PBE+D3(BJ) run on ordered Hf0.5Zr0.5SeTe (Pm, #6) finished: shortest Zr nearest-neighbour distance = 2.678 Å, first-shell Zr bond distance (max.) = 2.899 Å
PBEsol run on Zr4PtZn (C2/m, #12) finished: shortest Zr nearest-neighbour distance = 2.856 Å, first-shell Zr bond distance (max.) = 3.723 Å
PBE run on ordered Hf0.25Zr0.5Ti0.25Si2 (Cm, #8) finished: shortest Zr nearest-neighbour distance = 2.702 Å, first-shell Zr bond distance (max.) = 3.016 Å
LDA run on ordered Zr0.5Ti0.5O2 (Pc, #7) finished: shortest Zr nearest-neighbour distance = 2.041 Å, first-shell Zr bond distance (max.) = 2.222 Å